crystal & space group & system & functional & remark & result \\
\hline
amorphous In-Ga oxide (In:Ga = 1:2) & - & O atom (bonded to 3 Ga; 3.52 Å from the defect) at interstitial H (charge +1; as a hydroxyl; nearest metals Ga at 2.4 Å, Ga at 2.4 Å, Ga at 2.7 Å, Ga at 2.8 Å and Ga at 3.0 Å) & DFT-r2SCAN & such values missed their lab check; a learned potential made the glass; includes a lasting rearrangement of the glass & C_Q(¹⁷O) 6.05 MHz; quadrupolar asymmetry 0.29 \\
gas-phase dissociative electron attachment e⁻ + CuCp(N2) → Cu(N2)⁻ + Cp & - & - & B2GP-PLYP-D3(BJ)//ωB97X-D3(BJ) & not checked against measurements & thermochemical threshold E$_{th}$(0 K) 2.49 eV \\
amorphous Si$_3$N$_4$ with surface densities of 4.3 NH$_2$ and 4.3 NH per nm² & - & reaction [C2F3O2]* + MoCl5 → Cl* + [C2F3O2]MoCl4 at a full inhibitor layer of CF3COOH (bound by CF3COOH + NH2* → C2O2F3* + NH3; 3.4 per nm²), less one molecule per cell,, at a gas pressure of 10 Pa, in a 1.16 nm² simulation cell & transition-state theory on HSE06-D3(BJ)//r2SCAN+rVV10 & not checked against measurements; its edge-sharing tetrahedra may be unusually reactive; one patch of a glass that a learned potential made; the slab has a lower form; with estimated vibrations & log10(k/s⁻¹) from the adsorbed state at 400 °C -7.0 \\
a single Cu adatom on Cu(110) under 1.5% of biaxial tension & - & - & transition-state theory on RPBE with r2SCAN+rVV10's prefactor & not checked against measurements; the prefactor is assumed, and may be tenfold off & surface exchange rate per path for the adatom at 25 °C 4.3e+06 s⁻¹; surface exchange rate per path for the adatom at 100 °C 6.1e+07 s⁻¹; surface exchange rate per path for the adatom at 250 °C 1.3e+09 s⁻¹; surface exchange rate per path for the adatom at 400 °C 6.7e+09 s⁻¹ \\
GaSb & F-43m & In on Ga's site at the coherent twin boundary on (111), a rotation twin, charge 0 & HSE06 on r2SCAN geometries & not checked against measurements & ΔE$_{seg}$ (site adjacent to the fault plane, nearest position, negative = segregation favored) -0.019 eV \\
wurtzite-structure GaN containing 16.7 at.% zinc and 16.7 at.% zirconium relative to total cations & - & (0001) film, +2% biaxial strain, one Ga$_{32}$Zn$_8$Zr$_8$N$_{48}$ SQS, single-domain & DFT-PBEsol & the same calculation in r2SCAN+rVV10 missed its lab check & d33,f (clamped film, out-of-plane) 10.67 pm/V \\
self-trapped-hole peroxide state (q = +2) in a-In-Ga-Zn-O with In:Ga:Zn = 10:1:1 & - & charge +2, as a peroxide ion, with O bonded to In at 2.27 Å, In at 2.35 Å, In at 2.40 Å, and O bonded to Ga at 1.98 Å, Zn at 2.16 Å, In at 2.46 Å & DFT-r2SCAN & a learned potential made the glass & r(O–O) 1.509 Å; harmonic frequency of the defect's highest localized mode with the host clamped 825 cm^-1; average net Bader charge on that O -0.72 e \\
amorphous In-Ga mixed oxide with a molar In-to-Ga ratio of 3:1 & - & O atom (neighbours Ga at 1.85 Å (which has 5 O), Ga at 1.92 Å (5 O), In at 2.19 Å (6 O)), pristine, quenched model 4, 1 eV broadening, energies calibrated against the measured ZnO peak & r2SCAN with half a core hole & such values missed their lab check; a learned potential made the glass & E$_{onset}$ (O K-edge, σ = 0.25 Mb) 532.37 eV; center of gravity of the O K-edge absorption from 528 to 548 eV 539.19 eV; position of the 1st of 3 absorption peaks at the O K edge 535.1 eV; energy of the 2nd of 3 peaks in the O K-edge XANES 538.5 eV; O K-edge XANES peak position (peak 3 of 3) 545.8 eV \\